Within ωB97M-V//ωB97X-D3(BJ), gaseous Mo(CH3O)I3 is found to have a lowest-energy spin multiplicity of 3. gaseous Co(tBu-dad)2⁻ (anion of: bis(1,4-di-tert-butyl-1,4-diazabutadiene)cobalt) was studied in ωB97M-V//ωB97X-D3(BJ) (remark: spin-contaminated), where its multiplicity of the most stable spin state equals 3. Within ωB97M-V//ωB97X-D3(BJ), gaseous Mo(NH2)3Cl is found to have a lowest-energy spin multiplicity of 3. Within ωB97M-V//ωB97X-D3(BJ), gaseous Rh(CH3)2F4 is found to have a lowest-energy spin multiplicity of 2.